DFT results

Crystal; Space group; Method; Remark; Result
trigonal NaTh₂Ga₂Ge₂N₂; P-3m1, #164; r2SCAN+rVV10; -; bulk modulus 63 GPa
orthorhombic ordered PtGe₀.₅Si₀.₅; Pmn2₁, #31; r2SCAN; +0.67 eV on another face; adsorption energy of H less that of CO by r2SCAN -0.09 eV